Simulation summary

crystal & symmetry & theory & volume [Å³/atom] \\
\hline
Ho$_{2}$ScNi$_{2}$ & C2/m & DFT-r2SCAN & 20.6 \\
Mg$_{3}$Pd$_{13}$Sb$_{2}$ & I4/mmm & DFT-r2SCAN & 16.5 \\